Computed values

1. SiZrO₄ (Cmmm), at 3 GPa: PBE0@PBE calculated energy band gap 4.22 eV [experiment: SiZrO4 (phase not stated) at ambient pressure: band gap 6.5 eV]
2. NiIr₂TaSi₄ (Pm): PET-OMat-S (machine-learned potential) formation energy from the elements -0.30 eV/atom
3. ZnK₆S₄ (P6₃mc), -1.5% [112̄0] uniaxial strain: DFT (PBE) cell volume per atom 29.5 Å³/atom
4. YAg2 (P6/mmm): DFT (PBEsol) (remark: doubtful) softest optical mode frequency at q = 0 (negative if unstable) 69.63 cm^-1